Computed values

When a silver atom occupying a copper lattice site in Cu2GeMgTe4 (I-42m) (1 in 10) is calculated with AM05, the theoretical electronic gap between occupied and empty levels is 0.100 eV.

We ran GGA-PBEsol on CrHfSi (Pnma) and found that its D(E) averaged from about 0.4 eV below to about 0.4 eV above EF is 0.696 states/eV per atom.

When a silicon atom occupying an indium lattice site (site 2 of 2) in ordered In0.6Al0.4As (I-4m2) (1 in 9) is calculated with HSE06 hybrid DFT, the theoretical largest spacing between adjacent energy levels near the Fermi level is 1.076 eV and the theoretical electronic gap between occupied and empty levels is 0.000 eV.

When a neutral zinc-on-silver antisite defect (next to 9 Ag and 3 Au) in Ag7Au3Zn (P3) (33-atom cell, from the pure elements) is calculated with r2SCAN meta-GGA, the formation energy is -0.2 eV.

We ran r2SCAN meta-GGA on a neutral titanium monovacancy (site 5 of 5) in C6NNb2Ti5 (P1) (28-atom cell, from the pure elements) and found that its formation energy is 7.0 eV.

We ran r2SCAN meta-GGA on the (010) La3NiPt2Sn2Zn surface (Amm2) (19.4 Å film) and found that its vacuum work function is 2.6 eV.

We ran HSE06 hybrid DFT on La2Pt3Si4Sn (C222) and found that its D(E) averaged from about 0.4 eV below to about 0.4 eV above EF is 0.230 states/eV per atom.

We ran r2SCAN meta-GGA on the (11-20) CoFe4Mn surface (P3m1) (3.6 Å film) (remark: doubtful: a missing or small moment may come from starting with too little spin, or none) and found that its surface energy per unit area is 3.8 J/m2.

We ran EV93 on an indium atom occupying a molybdenum lattice site in D019 Ir3Mo (25% In) and found that its D(E) averaged from about 0.4 eV below to about 0.4 eV above EF is 0.555 states/eV per atom.

We ran HSE06 hybrid DFT on Na6OTe2 (P-3m1) and found that its E_form is -1.1 eV per atom.

When a neutral sulfur monovacancy (site 6 of 10) in NbS10W4 (Cm) (30-atom cell, from the pure elements) is calculated with HSE06+D3(BJ) (remark: doubtful: it includes the strain energy of another functional's geometry), the formation energy is 3.9 eV.

When Al2InY5 (Fmmm) is calculated with r²SCAN+SOC, the D(E) averaged from about 0.4 eV below to about 0.4 eV above EF is 0.911 states/eV per atom.

When the (10-10) surface of SrNiSi2 (R-3m) (4.5 Å film) is calculated with r²SCAN+rVV10 (remark: doubtful), the D(E) averaged from about 0.2 eV below to about 0.2 eV above EF is 0.492 states/eV per atom.

When CsP2RbZn2 (P-3m1) is calculated with PET-OMAD-S (machine-learned potential), the Hill-averaged shear modulus GH is 27.31 GPa, the E_VRH is 66.07 GPa, the single-crystal elastic constant C11 is 104.2 GPa, the single-crystal elastic constant C12 is 27.20 GPa, the single-crystal elastic constant C13 is 10.42 GPa and the single-crystal elastic constant C33 is 56.86 GPa.

When a neutral H interstitial in VCo8 (I4/mmm) (27-atom cell) is calculated with MS-B86bl (remark: doubtful), the D(E) averaged from about 0.4 eV below to about 0.4 eV above EF is 0.706 states/eV per atom, the spin polarisation of the electronic states near the Fermi level is -52.89 %, the total spin moment per cell is 33.87 Bohr magnetons and the largest single-site spin moment (m_max) is 1.656 Bohr magnetons.

We ran r2SCAN meta-GGA on a niobium atom occupying a tin lattice site in S3SeSnZr (Imm2) (1 in 4) and found that its energy of substitution is -2.3 eV.

When the (110) Al2Co3Ti5 surface (P4/mmm) (4.0 Å film) is calculated with BEEF-vdW, the D(E) averaged from about 0.2 eV below to about 0.2 eV above EF is 0.938 states/eV per atom, the spin polarisation of the electronic states near the Fermi level is -2.19 % and the largest single-site spin moment (m_max) is 0.701 Bohr magnetons.

When As substituting for Se in a sheet of ZrSeTe (1 in 12) is calculated with PET-MAD-S 1.6 (machine-learned potential), the energy of substitution is 1.8 eV.

We ran r2SCAN meta-GGA on a thin film exposing the (001) face of Al5Ni2 (about 10 Å thick, with Ti for the outermost Al) and found that its D(E) averaged from about 0.2 eV below to about 0.2 eV above EF is 0.531 states/eV per atom.

We ran r²SCAN+rVV10 on an ultrathin sheet of Co3IrTe8 (C2/m) (2 layers) and found that its vacuum work function is 5.0 eV.

We ran GGA-PBEsol on a rhenium atom occupying an aluminum lattice site (site 2 of 2) in D022 vanadium trialuminide (1 in 27) and found that its energy of substitution is 1.5 eV.

When Sr2Au3Ag (Cm) is calculated with MACE-MPA-0 (machine-learned potential), the bulk modulus K is 43 GPa.

We ran PET-MAD-S 1.6 (machine-learned potential) on Na8Mo2N4S3O (P1) (remark: doubtful: the cell and its end members may not have kept one structure) and found that its energy relative to the composition-weighted average of Na4MoN2O2 and Na4MoN2S2 in their P-1 forms is 13.73 meV atom⁻¹.

We ran r²SCAN-L on AgCu3P4Se4 (Pm) (remark: doubtful: it includes the strain energy of another functional's geometry) and found that its energy relative to the composition-weighted average of CuPSe and AgPSe in their Pnma forms is 10.87 meV atom⁻¹.

We ran HSE06 hybrid DFT on the (110) Ag8Ni surface (I4/mmm) (12.0 Å film) and found that its theoretical energy gap is 0.0 eV.

We ran MACE-MPA-0 (machine-learned potential) on AuBr3Cs4 (Cmmm) and found that its atomic volume is 49 Å^3/atom.

We ran MACE-MPA-0 (machine-learned potential) on the (001) surface of CdSnO3 (Pnma) (11.0 Å film) and found that its surface energy per unit area is 1.1 J/m2.

When Bi2InPd4Sb (Imm2) is calculated with r2SCAN meta-GGA, the transverse wave speed cT in a polycrystalline solid is 1.582 km s⁻¹ and the Debye temperature derived from elastic moduli is 191.6 K.

We ran SevenNet-0+D3(BJ) (machine-learned potential) on a neutral Sb-on-Ga antisite (next to 2 P and 2 Sb) in InGaPSb (Pmm2) (32-atom cell, from the pure elements) and found that its formation energy is 1.0 eV.

When Co substituting for Ti in TiGaF6 (R-3) (1 in 4) is calculated with DFT-LDA (remark: doubtful: it includes the strain energy of another functional's geometry), the energy of substitution is 5.0 eV.

We ran EAM (force field) on CoNi2 (P-3m1) and found that its single-crystal elastic constant C44 is 66.97 GPa, its VRH Poisson's ratio is 0.311, its longitudinal sound velocity vl (polycrystalline) is 5.640 km s⁻¹, its transverse wave speed cT in a polycrystalline solid is 2.954 km s⁻¹ and its Debye temperature derived from elastic moduli is 442.6 K.

When a niobium atom occupying a hafnium lattice site (site 1 of 3) in Hf3S8V (P2/m) (1 in 6) is calculated with rVV10, the energy of substitution is 1.7 eV.